Simulation summary

formula & symmetry & system & functional & remark & result \\
\hline
TaN (tantalum mononitride) & P-62m & migration of the boron interstitial, at rest B takes a site of N and pushes that atom out, at the highest saddle for diffusion along [001], B next to 1 N, host N displaced off the lattice sites & r²SCAN & - & B Bader charge 0.32 e; boron atomic volume V from Bader partitioning 8.0 Å³ \\
MoP (molybdenum phosphide) & P-6m2 & V_P–B complex, B next to 6 Mo & r²SCAN & - & B Bader charge -0.72 e; boron atomic volume V from Bader partitioning 11.0 Å³ \\
BN & F-43m & C on N's site next to Mg on B's site, charge 0, atom: B with 1 C at 1.55 Å and 3 N at 1.56 to 1.60 Å, 1.5 Å from the defect & r²SCAN & - & net Bader charge on B in the ground state 2.11 e; defect-induced change in the Bader charge on boron -0.08 e \\
Al & Fm-3m & cleavage through a sheet of interstitial B in the (111) plane, 3.63 B per nm² or 1 per 4 primitive cells of the plane, neutral cell, cut between atomic planes 2.30 Å apart, with B in the crystal before cleaving & r²SCAN & - & B Bader charge -3.61 e; shortest B-Al interatomic distance 2.122 Å \\
clean TiN(100) surface & - & B atom (in B2H5; bonded to 3 H and B, and to Ti of the surface) of the adsorbed product of the step B2H6 → H* + B2H5* (B2H6 dissociates at its B-H bond), coverage 0.86 per nm² & r²SCAN on r²SCAN+rVV10 geometries & the product may have lower forms & net Bader charge of the boron atom in the ground state 0.94 e; final-state Bader charge of B, including the core-hole charge -0.38 e; screening electrons gained by the adsorbate with the core hole (Bader count, which overstates charge transfer) 0.84 \\
added boron atom in amorphous Ti35Si22N43 & - & in one cell, at the most stable site, with nearby atoms N 1.46, Ti 2.08, Ti 2.37, Ti 2.47 Å away & r²SCAN & a most stable site has a host atom moved to another place, and a lower one may have been missed; a learned potential made the glass & net Bader charge of the boron atom -0.07 e; approximate partial atomic volume of boron 5.9 Å³; cell magnetic moment with B minus without B 1.01 μ_B; greatest distance moved by a host atom (one of the nitrogen atoms) 1.52 Å \\